First-principles data

## SrCa3Al3Si5 (P3m1)
DFT-r2SCAN results
elastic shear modulus: 40 GPa
Young's modulus (Y): 97 GPa

## LaAcSb2 (R-3m)
DFT-r2SCAN results
ρ: 6.77 g/cc
energy above the convex hull of competing phases: 5 meV per atom
cohesive energy: 4.66 eV per atom
density of states at the Fermi level: 0.03 per eV per atom

## Na2CuTiO4 (P-1)
r2SCANh results
computed minimum direct band gap: 2.88 eV
ρ: 4.36 g/cc
energy above the convex hull of competing phases: 32 meV per atom

## Au2Hg(110) surface (Immm)
r2SCAN+rVV10 results
surface energy per unit area: 0.9 J m-2

## La2CuO4 (Cmce)
r2SCAN+U results
bulk modulus B0: 134 GPa
experiment: bulk modulus 114.5 GPa (polycrystal, 298 K, high-density powder samples)

## TlAgGeTe3 (Cmcm), no spin
DFT-r2SCAN results
E_f: -0.1 eV per atom

## LaY3O6 (Ia-3), window: 120 400
DFT-r2SCAN results
frequency of the most intense Raman mode in the 120–400 cm⁻¹ range: 360 cm^-1
absolute Raman efficiency of the dominant line in the 120–400 cm⁻¹ window: 172.9 10⁻⁹ per cm and steradian
total Raman scattering efficiency in the 120–400 cm⁻¹ range (excluding LO modes): 217.0 10⁻⁹ per cm and steradian
area of the most intense Raman band in the 120–400 cm⁻¹ range as a percentage of the full-spectrum area: 64 %
highest zone-centre vibrational wavenumber excluding the longitudinal-optical (LO) shift: 572 cm^-1

## PbCuScS3 (Cmcm)
DFT-HSE06 results
computed VBM–CBM gap: 2.0 eV